PET-OMat-S (machine-learned potential) predicts that GeSi3C3Sn [Pm] (-1.6% biaxial strain in the (010) plane) has an elastic strain energy of 6.285 meV atom⁻¹ and a half-trace of the in-plane stress tensor (compression negative) of -4.757 GPa. EAM (force field) gives ordered W0.5Mo0.5 [Cmmm] (-2.4% biaxial strain in the (001) plane) an elastic strain energy of 31.05 meV atom⁻¹ and a half-trace of the in-plane stress tensor (compression negative) of -13.62 GPa. LDA predicts that ordered Sn0.25Si0.75 [Fmm2] (+3% uniaxial strain along [001]) has an elastic strain energy of 6.042 meV atom⁻¹ and a uniaxial normal stress (compression negative) of 2.767 GPa. CHGNet 0.3.0 (machine-learned potential) gives FeGaO3 [R32] (+2.4% biaxial strain in the (11-20) plane) (remark: not the ground state) an elastic strain energy of 7.420 meV atom⁻¹ and a half-trace of the in-plane stress tensor (compression negative) of 4.724 GPa. SevenNet-l3i5 (machine-learned potential) gives O6ScSr2Ta [Amm2] (+1.8% shear strain between [001] and [100]) an elastic strain energy of 0.903 meV atom⁻¹ and a shear component of the stress tensor of 1.173 GPa. GFN1-xTB (tight binding) gives beta-Ga2O3 (+3% uniaxial strain along [010], other dimensions held) an elastic strain energy of 6.532 meV atom⁻¹ and a uniaxial normal stress (compression negative) of 6.048 GPa. MACE-MPA-0 (machine-learned potential) predicts that Co3PtSi4 [R3] (+1.2% shear strain between [0001] and [1-100]) has an elastic strain energy of 0.392 meV atom⁻¹ and a shear component of the stress tensor of 0.896 GPa. MACE-MPA-0 (machine-learned potential) gives AlAs6Ga3In2 [Cm] (+1% biaxial strain in the (001) plane) an elastic strain energy of 1.463 meV atom⁻¹ and a half-trace of the in-plane stress tensor (compression negative) of 0.899 GPa. GFN1-xTB (tight binding) gives Bi5SbSe2Te7 [P3m1] (+1% biaxial strain in the (0001) plane, other dimensions held) an elastic strain energy of 1.865 meV atom⁻¹ and a half-trace of the in-plane stress tensor (compression negative) of 1.003 GPa. GFN1-xTB (tight binding) gives CoNi3Si4 [Pm] (+1.5% biaxial strain in the (010) plane) an elastic strain energy of 2.005 meV atom⁻¹ and a half-trace of the in-plane stress tensor (compression negative) of 1.637 GPa. PET-OMAD-S (machine-learned potential) gives a sheet of GeBiSbS4 (+1.6% biaxial strain in its plane) an elastic strain energy of 3.093 meV atom⁻¹ and a mean normal membrane stress (tension positive) of 1.516 N/m. PET-MAD-S 1.6 (machine-learned potential) gives cubic BaCl2 [Fm-3m] (-0.75% uniaxial strain along [001]) an elastic strain energy of 0.218 meV atom⁻¹ and a uniaxial normal stress (compression negative) of -0.298 GPa. bond-order (force field) gives zinc-blende CdSe [F-43m] (-3% uniaxial strain along [001]) an elastic strain energy of 3.063 meV atom⁻¹ and a uniaxial normal stress (compression negative) of -1.189 GPa. PET-MAD-S 1.6 (machine-learned potential) gives Ag2BaGa [R-3m] (+1.5% biaxial strain in the (0001) plane) an elastic strain energy of 4.864 meV atom⁻¹ and a half-trace of the in-plane stress tensor (compression negative) of 1.921 GPa. PBEsol gives S4Se3Zn7 [R3m] (+1.5% biaxial strain in the (0001) plane, other dimensions held) an elastic strain energy of 4.320 meV atom⁻¹ and a half-trace of the in-plane stress tensor (compression negative) of 2.481 GPa. PBE gives La2LuO6Y [P3m1] (+0.5% uniaxial strain along [11-20]) an elastic strain energy of 0.034 meV atom⁻¹ and a uniaxial normal stress (compression negative) of 0.161 GPa.